ωB97M-V//PBE0-D3(BJ) gives the gas-phase reaction SiH3Me + NH3 → SiH2Me(NH2) + H2 a reaction enthalpy change, ΔH$_{rxn}$ (298 K) of -37.4 kJ mol⁻¹, a ΔG (298 K, 1 bar) of -34 kJ mol⁻¹, a ΔG (500 K, 1 bar) of -33 kJ mol⁻¹ and a ΔG (700 K, 1 bar) of -34 kJ mol⁻¹.
DFT-r2SCAN gives Ca/Zr co-substituted wurtzite Al$_{0.75}$Sc$_{0.25}$N with cation-site fractions of 8.33% Ca and 8.33% Zr (fully relaxed, single Al$_{28}$Sc$_{12}$Zr$_4$Ca$_4$N$_{48}$ SQS) (remark: the same calculation in r2SCAN+rVV10 missed its lab check) an in-plane optical dielectric constant (perpendicular to c) of 5.19 and an out-of-plane optical dielectric constant (parallel to c) of 5.43.
HSE06 on r2SCAN+rVV10 geometries predicts that AlN:Mg,Si (12.5 and 12.5 cat%, respectively), layered hexagonal structure with the layers fixed flat (fully relaxed, single Al$_{36}$Mg$_6$Si$_6$N$_{48}$ SQS) (remark: not checked against measurements) has a valence band offset relative to the wurtzite phase (anion-aligned) of 0.39 eV and a shift of the conduction band minimum from its wurtzite-phase value, referenced to the anions of 0.32 eV.
DFT-r2SCAN gives the point defect Cr$_{\mathrm{In}}$ in bixbyite In$_2$O$_3$ (space group Ia$\bar{3}$) (lowest-energy structure taken separately for each charge) (remark: not checked against measurements) a relaxation volume (charge state +1, electron reservoir at the VBM) of -9.9 Å^3 and a relaxation volume in charge state +1 with the Fermi level at the conduction band minimum of -4.5 Å^3.
HSE06 on r2SCAN+rVV10 geometries gives Ca-doped SrTiO$_3$ perovskite (4 Ca replacing Sr per 8 f.u.) (one SQS realization, (111) film biaxially strained by 0%, symmetry P1) (remark: not checked against measurements) a calculated bandgap energy of 3.59 eV.
r2SCAN+rVV10//rev-vdW-DF2 predicts that MoCp adsorbed on Si-terminated tetragonal MoSi2(112) (remark: the same calculation in rev-vdW-DF2 missed its lab check) has a formation energy w.r.t. Mo(s) + CH$_4$(g) + H$_2$(g) of 3.82 eV.
ωB97M-V//ωB97X-D3(BJ) gives the formation of CuOCl and N$_2$ from CuCl and N$_2$O by gas-phase O-atom transfer (remark: this method missed its lab check on transition metals' reaction enthalpies) an enthalpy change from reactants to products at 298 K of -24.7 kJ mol⁻¹, a Δ$_r$G(100 °C, 1 bar) of -29.8 kJ mol⁻¹, a Δ$_r$G(200 °C, 1 bar) of -31.2 kJ mol⁻¹, a Δ$_r$G(300 °C, 1 bar) of -32.7 kJ mol⁻¹ and a Δ$_r$G(400 °C, 1 bar) of -34.2 kJ mol⁻¹.
PBEsol ΔSCF on r2SCAN+rVV10 geometries predicts that a Cl atom (bonded to 3 Mo of the surface) of reacted MoO2Cl2 (split into ClMo (on Mo), 2 × O (on Mo) and Cl (on Mo)) on clean Mo(110) (adsorbed at an areal density of 0.89/nm²) (remark: not checked against measurements; other products may be lower) has a ΔBE(Cl 2p3/2) vs. Cl bonded to Mo in MoO$_2$Cl$_2$(g) (adsorbate-free surface work function Φ added) of -2.42 eV.
DFT-r2SCAN predicts that an O atom (bonded to 2 Ga and 1 Zn; 2.54 Å from the defect) at interstitial H (charge -1; as H on metal; nearest metals In at 1.9 Å, Zn at 2.1 Å, Ga at 2.1 Å, Zn at 2.3 Å and In at 3.1 Å) in amorphous InGaZnO$_4$ (a-InGaZnO$_4$) (remark: such values missed their lab check; a learned potential made the glass; usually not the lowest form at this charge) has a ¹⁷O C_Q of 3.32 MHz and a quadrupolar asymmetry parameter η$_Q$ of 0.33.
r2SCAN+rVV10 predicts that a C atom (in C2H6N; bonded to 3 H and N; one of 4 alike) of reacted Sn(NMe2)4 (split into C4H12Cl2N2Sn (with Cl2 from the slab, with no bond to the surface) and 2 × C2H6N (on Si)) on Si(100)-(2×1), with one Cl on each dimer atom (coverage 0.85 per nm²) (remark: other products may be lower) has a bond distance R(C–H) of 1.09 Å, a bond distance R(C–N) of 1.46 Å and a height relative to the topmost heavy atom of the surface before adsorption of 1.0 Å.
rev-vdW-DF2//r2SCAN+rVV10 gives the reaction AlHMe2 → AlHMe* + Me* (AlHMe2 = hydridodimethylaluminium) on clean Cu(111) (simulation cell cross-section 0.88 nm²) (remark: not checked against measurements) a final-state energy with products adsorbed, relative to reactants at infinite separation of -1.02 eV.
ωB97M-V//ωB97X-D3(BJ) gives gaseous Ru(CO)(N2)⁺ (quartet, cation of: carbonyl(dinitrogen)ruthenium) an electronic spin-state splitting E$_{doublet}$ − E$_{quartet}$ of 0.20 eV.
r2SCAN on r2SCAN+rVV10 geometries predicts that the reaction Si-C + HCl → Si-Cl + H-C of one molecule with one Si-C bond in OSG network (SiCOH) of composition Si$_{32}$C$_{16}$O$_{48}$H$_{32}$ whose bridging units are 25% CH$_2$ (for the bond with the lowest-lying transition state identified) (remark: barely checked against measurements; the glass is a bond-switching model; probably about 0.2 eV too low, to judge by coupled cluster on molecules) has a ΔE‡ relative to the molecule's lowest minimum beside the bond of 1.41 eV.
ωB97M-V//ωB97X-D3(BJ) predicts that the gas-phase dissociative ionization e⁻ + SiMe3(OAc) → SiMe2(OAc) + CH3⁺ + 2 e⁻ (remark: not checked against measurements) has an E$_{th}$ (thermochemical, 0 K) of 13.70 eV.
PBEsol (partly with r2SCAN force constants) + T-matrix and Boltzmann transport gives Cu on C's site in 4H-SiC (space group P63mc) (4H polytype, quasi-cubic (k) C site, charge +3, Cu relaxed off the site, no free-carrier scattering, 1e20 defects/cm³, averaged over directions) (remark: the same calculation in r2SCAN missed its lab check on dopants that give free carriers; the defect's scattering is probably a little low; may not be converged in the phonon mesh; from a small supercell, whose images affect the defect strongly) a thermal conductivity (lattice part, 200 K) of 200 W m-1 K-1, a thermal conductivity (lattice part, 400 K) of 105 W m-1 K-1 and a thermal conductivity (lattice part, 600 K) of 77.1 W m-1 K-1.
DFT (LDA) predicts that wurtzite AlN containing 4.17 at.% erbium relative to total cations (no applied stress, one SQS realization with cell contents Al$_{46}$Er$_2$N$_{48}$, uniformly poled (one domain)) (remark: not checked against measurements) has a piezoelectric stress constant e33 of 1.72 C/m2, a piezoelectric stress constant e31 of -0.68 C/m2, a piezoelectric stress constant e15 of -0.38 C/m2 and an e31,f of -1.27 C/m2.